Calculated properties

With SCAN, we obtain for HfTiCr4 (F-43m) a N(E) within ~0.4 eV of E_F of 0.672 states/eV per atom. Calculations on Bi on the Hg site in AgHg2InS4 (I-42m) (1 out of 8) with r2SCAN meta-GGA yield a lattice constant a of 5.967 angstrom, a c of 11.66 angstrom, an average distance from the dopant site to its 4 nearest neighbors of 2.720 angstrom and a per-atom volume change ΔV/V_0 of 2.484 %. With DFT (PBEsol), we obtain for FrAu3Se2 (C2/m) a bulk modulus of 12 GPa. Calculations on ScFe4Si2 (P42/mnm) with mTASK yield a N(E) within ~0.4 eV of E_F of 0.586 states/eV per atom, a spin polarization around the Fermi energy of -22.86 % and a maximum spin magnetic moment on a single atom of 2.450 Bohr magnetons.